DFT results

Within r2SCAN, a neutral Cu vacancy (8-fold site) in LaCu6Si2 (P4/mmm) (36-atom cell) is found to have a density of states within about 0.4 eV of the Fermi level of 0.346 states/eV per atom.
orthorhombic GaCsP (Immm) was studied in r2SCAN+D3(BJ)-ATM+SOC (remark: doubtful: it includes the strain energy of another functional's geometry), where its formation energy equals -0.49 eV per atom.